When ZnSnSi₂O₇ [C2/c] is calculated with evGW@r2SCAN, the calculated max. energy gap near EF is 6.329 eV and the calculated energy gap between occupied and unoccupied states is 6.329 eV. We ran HSE12s on a neutral gallium monovacancy (site 2 of 2) in CdGa₂Se₂Te₂ [P1] (calculated in a cell of 35 atoms) (remark: doubtful) and found that its calculated max. energy gap near EF is 0.619 eV. We ran HISS on sulfur at the bromine position in NbBr₂I₂ [Immm] (site fraction 1/12) and found that its calculated max. energy gap near EF is 1.936 eV, its calculated energy gap between occupied and unoccupied states is 1.936 eV, its total magnetization of the cell is 1 μ_B and its largest local spin magnetic moment μ_spin is 0.695 μ_B. We ran DFT (r2SCAN) on a neutral S-on-Te antisite in Cd2HgS2Te [Imm2] (30-atom cell) and found that its calculated max. energy gap near EF is 0.531 eV and its calculated energy gap between occupied and unoccupied states is 0.531 eV. When a neutral S vacancy (next to 3 Cd and 1 Mg) in Mg2Cd4S3Se3 [P3m1] (36-atom cell) is calculated with r2SCANh, the calculated max. energy gap near EF is 2.138 eV and the calculated energy gap between occupied and unoccupied states is 2.138 eV. When bismuth at the antimony position (6-fold site) in Sb₄Te₃ [R3̄m] (site fraction 1/28) is calculated with hybrid DFT (HSE06) (remark: doubtful), the calculated max. energy gap near EF is 0.280 eV and the calculated energy gap between occupied and unoccupied states is 0.280 eV. When Sb substituting for Te in Cs6OTe2 [P-3] (1 in 6) is calculated with DD-RSH-CAM (remark: doubtful), the calculated max. energy gap near EF is 1.633 eV and the total magnetization of the cell is 1 μ_B. We ran HSEsol on tin at the aluminum position (next to 1 C and 3 N) in Al₆C₃N₂ [R3̄m] (site fraction 1/24) and found that its calculated max. energy gap near EF is 0.687 eV and its calculated energy gap between occupied and unoccupied states is 0.000 eV. We ran hybrid DFT (HSE06) on nitrogen at the oxygen position (site 1 of 3) in Sr₂CuSi₂O₇ [P4̄2₁m] (with 3.57% nitrogen) and found that its calculated max. energy gap near EF is 2.218 eV, its calculated energy gap between occupied and unoccupied states is 2.218 eV, its total magnetization of the cell is 5 μ_B and its largest local spin magnetic moment μ_spin is 0.789 μ_B. We ran hybrid DFT (HSE06) on a neutral gallium monovacancy (site 1 of 2) in ScInGaN₃ [C2] (calculated in a cell of 36 atoms) (remark: doubtful: the run may have ended in a false, metastable or unconverged electronic or spin state) and found that its calculated max. energy gap near EF is 2.963 eV and its calculated energy gap between occupied and unoccupied states is 0.000 eV. When KTeOF₃ [P2₁] is calculated with hybrid DFT (HSE06), the calculated max. energy gap near EF is 6.009 eV and the calculated energy gap between occupied and unoccupied states is 6.009 eV. When neutral antisite copper on the sulfur sublattice (next to 4 Sc) in Sc₅CuS₈ [F4̄3m] (calculated in a cell of 28 atoms) is calculated with hybrid DFT (HSE06), the calculated max. energy gap near EF is 1.939 eV and the calculated energy gap between occupied and unoccupied states is 0.000 eV. When cobalt at the copper position in Cu₃NbS₃Se [R3m] (site fraction 1/12) is calculated with DD-PBE0, the calculated max. energy gap near EF is 2.407 eV, the calculated energy gap between occupied and unoccupied states is 2.407 eV, the total magnetization of the cell is 2 μ_B and the largest local spin magnetic moment μ_spin is 1.897 μ_B. When N substituting for O (site 1 of 2) in AuBiOSe [P21] (1 in 8) is calculated with hybrid DFT (HSE06), the calculated max. energy gap near EF is 1.141 eV and the calculated energy gap between occupied and unoccupied states is 0.000 eV. When a neutral Hf interstitial in Hf2S3Se [Pm] (24-atom cell) is calculated with r2SCAN+D3(BJ)-ATM, the calculated max. energy gap near EF is 0.861 eV and the calculated energy gap between occupied and unoccupied states is 0.000 eV. When a neutral indium monovacancy in a sheet of InNbO₃ (calculated in a cell of 30 atoms) is calculated with HISS (remark: doubtful), the calculated max. energy gap near EF is 2.100 eV.